Computed values

We ran DFT-HSE06 on Fe on Ga's site next to Sc on Ga's site in wurtzite GaN (P63mc) (charge 0, spin 5/2, about C1 symmetry, nucleus: Ga with 4 N at 1.94 to 1.95 Å, 3.21 Å from the atom with the most spin) (remark: the isotropic part lacks core polarization) and found that its A_iso(⁶⁹Ga) is 6.73 MHz and its b(⁶⁹Ga) (axial hf term, A∥ = a + 2b) is 1.01 MHz. We ran DFT-HSE06 on a nearest-neighbor Li(Ga)–F(O) pair in β-gallium(III) oxide (#12) (charge +1, spin 1, on the Ga site with 4 O at a mean 1.84 Å and the O site with 3 Ga at a mean 1.91 Å, about Cs symmetry, nucleus: Ga with 4 O at 1.83 to 1.86 Å, 3.31 Å from the atom with the most spin, mean of 2 alike) (remark: the isotropic part lacks core polarization) and found that its A_iso(⁶⁹Ga) is -8.81 MHz and its b(⁶⁹Ga) (axial hf term, A∥ = a + 2b) is 0.27 MHz.